r²SCAN+rVV10 run on Li(NH3)Br (P21/m) finished: computed minimum direct energy gap = 4.83 eV
PBE run on Bi1 Sc1 Zr1 (Pmmn, no. 59) finished: heat of formation = -0.35 eV/atom
GW (G₀W₀@HSE06) run on half-Heusler LiMgBi (F-43m, no. 216), start: HSE06 finished: computed bandgap energy = 1.51 eV; vs experimental value: band gap = 0.4 eV (antifluorite type)
r²SCAN+rVV10 run on Cl5 Ta3 Te2 (P-1, no. 2) finished: heat of formation = -1.15 eV/atom
r²SCAN linear response run on Fe2 Na1 O6 Sr1 (Fm-3m, no. 225), transition: Curie finished: T_C^MFA (linear response) = 951 K, Weiss temperature from linear-response exchange parameters = 951 K, spin-wave bandwidth (linear response) = 245 meV
HSE06 run on Li2 O2 V1 (P-3m1, no. 164) finished: volume per atom = 8.7 Å^3/atom
r²SCAN linear response, mean field run on Co1 F6 Ra2 (I4/mmm, no. 139) finished: mean-field Néel temperature T_N from linear-response theory = 191 K
PBE run on TaNb2Sn (P42/mmc) finished: density = 10.71 g/cm3, cohesive energy = 6.45 eV/atom, density of states at the Fermi level = 1.22 per eV per atom